First-principles data

LiLa2FeO6 (R-3), -3% isotropic strain within the (11-20) plane
functional: PBEsol+SOC
remark: not the ground state
magnetic moment per atom: 0.3 Bohr magnetons per atom

MnNiGe (P63/mmc), up-up-down-down antiferromagnetic order
functional: WC
magnetic moment per atom: 0.0 Bohr magnetons per atom

Mn2Au3 (I4/mmm), +2% isotropic strain within the (001) plane
functional: PBEsol
magnetic moment per atom: 1.6 Bohr magnetons per atom

RuTi2O6 (P312), +1.5% isotropic strain within the (0001) plane
functional: PBEsol
magnetic moment per atom: 0.2 Bohr magnetons per atom

BaMoAsO6 (P-31m)
functional: OFR2
magnetic moment per atom: 0.1 Bohr magnetons per atom

Cr5Al2CN2 (R-3m), spins ferromagnetic
functional: PBEsol
magnetic moment per atom: 0.5 Bohr magnetons per atom

ZrCrSi4C6 (Pmm2)
functional: SCAN
magnetic moment per atom: 0.2 Bohr magnetons per atom

B2 cobalt monosilicide, +1% axial strain in the [111] direction
functional: PBEsol+SOC
magnetic moment per atom: 0.2 Bohr magnetons per atom